MgNiGe in P4/nmm by phonons alone in r2SCAN, at 300 K → r2SCAN electron mean free path at 300 K 6.0 nm
ZrN in R3̄m by phonons alone in r2SCAN, at 300 K → r2SCAN electron mean free path at 300 K 4.3 nm
Dy₅Ga₂Sn₉ in Immm by phonons alone in r2SCAN, at 300 K → r2SCAN electron mean free path at 300 K 6.0 nm
SrPtSb₂ in Cmcm by phonons alone in r2SCAN, at 300 K → r2SCAN electron mean free path at 300 K 6.6 nm
Cu2PdTe3 in P63/mmc by phonons alone in r2SCAN, at 300 K → r2SCAN electron mean free path at 300 K 3.6 nm
PtGe₂ in Pnnm by phonons alone in r2SCAN, at 300 K → r2SCAN electron mean free path at 300 K 6.8 nm
Zr₄BeSiB₆ in Pmm2 by phonons alone in r2SCAN, at 300 K → r2SCAN electron mean free path at 300 K 27.6 nm
V₂ReH in I4̄m2 by phonons alone in r2SCAN, at 300 K → r2SCAN electron mean free path at 300 K 11.0 nm
ScNbB₄ in Immm by phonons alone in r2SCAN, at 300 K → r2SCAN electron mean free path at 300 K 27.9 nm
Ni₉In₇Ga₂ in P6/mmm by phonons alone in r2SCAN, at 300 K → r2SCAN electron mean free path at 300 K 13.2 nm
CoNiBe₂ in Fm3̄m by phonons alone in r2SCAN, at 300 K → r2SCAN electron mean free path at 300 K 26.2 nm
Hf₂Te in C2/m by phonons alone in r2SCAN, at 300 K → r2SCAN electron mean free path at 300 K 2.9 nm